Computed values

- orthorhombic Nb₂Ag (space group Fmmm): HSE06 hybrid DFT heat of formation 0.09 eV per atom
- orthorhombic RbNaAuBi (space group Ama2): r2SCAN meta-GGA V/N 34.0 Å³ per atom